Calculated properties

Formula & Symmetry & System & Method & Remark & Energy of formation [eV] \\
\hline
ZrSSe & P3m1 & S$_{Se}$[0] defect (site 2 of 3), 36-atom cell, from the pure elements & r2SCAN+D3(BJ) & - & -0.45 \\
GeSi$_{2}$N$_{4}$ & P2$_{1}$/m & Si$_{Ge}$[0] defect, 28-atom cell, from the pure elements & PBEsol & - & -2.37 \\
InGa4AlSb6 & R3 & neutral Sb vacancy (next to 4 Ga), 24-atom cell, from the pure elements & SevenNet-l3i5 (machine-learned potential) & - & 2.15 \\
PdNiGeSi & P21/m & neutral Ge vacancy, 32-atom cell, from the pure elements & r²SCAN & doubtful: it includes the strain energy of another functional's geometry & 1.21 \\
half-Heusler YAuSn & F$\bar{4}$3m & V$_{Au}$[0] defect, 24-atom cell, from the pure elements & PBEsol & - & 1.92 \\
1T-titanium(IV) selenide & - & V$_{Ti}$[0] defect, 27-atom cell, Se-rich & MACE-MPA-0 (machine-learned potential) & doubtful: it includes the strain energy of another functional's geometry & 1.84 \\
InGaN$_{2}$ & P3m1 & V$_{In}$[0] defect, 36-atom cell, from the pure elements & PET-OMat-S (machine-learned potential) & - & 5.88 \\
CsInMoWO$_{8}$ & P3m1 & V$_{O}$[0] defect (site 2 of 4), 36-atom cell, from the pure elements & r2SCAN+rVV10 & doubtful: it includes the strain energy of another functional's geometry & 4.72 \\
gamma-cuprous iodide & - & V$_{Cu}$[0] defect, 32-atom cell, I-rich & r²SCAN & - & -1.08 \\
HfZr$_{3}$O$_{8}$ & I$\bar{4}$2m & V$_{O}$[0] defect (next to 1 Hf and 1 Zr), 24-atom cell, from the pure elements & PBE & doubtful: the reference from which the result counts may be unsound & 5.87 \\
In$_{4}$Sb$_{3}$As & P$\bar{4}$3m & V$_{Sb}$[0] defect, 32-atom cell, from the pure elements & r²SCAN & doubtful: it includes the strain energy of another functional's geometry & 2.61 \\
TaNbAl$_{6}$ & Cmmm & V$_{Nb}$[0] defect, under -0.75% of biaxial strain in the (010) plane ({001} on the underlying tetragonal axes), 32-atom cell, from the pure elements & PET-OMAD-S (machine-learned potential) & - & 2.35 \\
NaSbTe2 & R-3m & neutral Te-on-Na antisite, 28-atom cell, from the pure elements & MACE-MPA-0+D3(BJ) (machine-learned potential) & - & 1.89 \\
Ge$_{3}$Si$_{3}$N$_{8}$ & Pm & V$_{Ge}$[0] defect (site 1 of 3), 28-atom cell, from the pure elements & LDA & doubtful: it includes the strain energy of another functional's geometry & 9.72 \\
ScInAlN$_{3}$ & P3m1 & V$_{Al}$[0] defect, 24-atom cell, from the pure elements & PET-OMat-S (machine-learned potential) & - & 6.91 \\
silver(I) perrhenate & I4$_{1}$/a & V$_{Ag}$[0] defect, 48-atom cell, from the pure elements & SevenNet-0 (machine-learned potential) & - & 0.40 \\
Sr3Hg2 & P4/mbm & neutral Sr vacancy (6-fold site), 30-atom cell, Sr-rich & PET-MAD-S 1.6 (machine-learned potential) & - & 1.63 \\
SrMg$_{2}$Bi$_{2}$ & P$\bar{3}$m1 & Mg$_{Sr}$[0] defect, 30-atom cell, from the pure elements & PBEsol & - & 2.16 \\
TaSi$_{4}$C$_{5}$ & P3m1 & V$_{Si}$[0] defect (site 2 of 4), 40-atom cell, from the pure elements & LDA & doubtful: it includes the strain energy of another functional's geometry & 5.64 \\
SiSn & Imm2 & Sn$_{Si}$[0] defect (site 2 of 3), 30-atom cell, Sn-rich & LDA & - & 0.13 \\
Hf$_{2}$Ta$_{3}$NbC$_{6}$ & Pm & Hf$_{Ta}$[0] defect (site 3 of 3), 24-atom cell, from the pure elements & vdW-DF2 & doubtful: it includes the strain energy of another functional's geometry & -0.66 \\
willemite-II trisilicon tetranitride & I$\bar{4}$3d & N$_{i}$[0] defect, 28-atom cell, N-rich & SevenNet-0 (machine-learned potential) & - & 4.43 \\
In$_{4}$PAs$_{3}$ & R3m & V$_{P}$[0] defect, 32-atom cell, from the pure elements & PBE & doubtful: it includes the strain energy of another functional's geometry & 1.99 \\
NaCl-type tin antimonide & - & Sb$_{Sn}$[0] defect, 32-atom cell, Sb-rich & PET-OMAD-S (machine-learned potential) & - & 0.06 \\